Simulation summary

## TiNbAu (P4/nmm)
r2SCAN meta-GGA results
closest Ti–Au contact distance: 2.74 angstrom
minimum Nb–Nb interatomic distance: 2.80 angstrom

## Y₃InC₃ (Pmma)
r2SCAN meta-GGA results
minimum C–C interatomic distance: 1.32 angstrom
closest In–C contact distance: 2.31 angstrom
closest Y–C contact distance: 2.35 angstrom

## Zr₄TiNi (P4/mcc)
r2SCAN meta-GGA results
closest Zr–Ni contact distance: 2.71 angstrom
minimum Ti–Ti interatomic distance: 2.80 angstrom

## RbLiPaS₃ (Cmcm)
r²SCAN+rVV10 results
closest Li–S contact distance: 2.39 angstrom
closest Pa–S contact distance: 2.75 angstrom
closest Rb–S contact distance: 3.35 angstrom

## Pr₅Si₃N₉ (Cmce)
r2SCAN meta-GGA results
closest Si–N contact distance: 1.71 angstrom
closest Pr–N contact distance: 2.39 angstrom

## CoTe₂I (P-1)
r²SCAN+rVV10 results
closest Co–Te contact distance: 2.50 angstrom
closest Co–I contact distance: 2.59 angstrom

## Ra2HfSnO6 (Fm-3m)
r2SCAN meta-GGA results
closest Hf–O contact distance: 2.10 angstrom
closest Sn–O contact distance: 2.10 angstrom
closest Ra–O contact distance: 2.97 angstrom

## Cd₃(TeO₃)₂Br₂ (C2/m)
r²SCAN+rVV10 results
closest Te–O contact distance: 1.85 angstrom
closest Cd–O contact distance: 2.22 angstrom
closest Cd–Br contact distance: 2.77 angstrom

## Cs3(B12H12)Br (R-3m)
r2SCAN meta-GGA results
closest B–H contact distance: 1.20 angstrom
closest Cs–H contact distance: 3.11 angstrom
closest H–Br contact distance: 3.52 angstrom

## AgRu3O12 (R3c)
r2SCAN meta-GGA results
closest Ru–O contact distance: 1.69 angstrom
closest Ag–O contact distance: 2.28 angstrom

## Na₂CoSe₂ (Ibam)
r2SCAN meta-GGA results
closest Co–Se contact distance: 2.42 angstrom
closest Na–Se contact distance: 2.92 angstrom

## SrCa₃Zn₈ (P3m1)
r2SCAN meta-GGA results
minimum Zn–Zn interatomic distance: 2.69 angstrom
closest Ca–Zn contact distance: 3.13 angstrom
closest Sr–Zn contact distance: 3.22 angstrom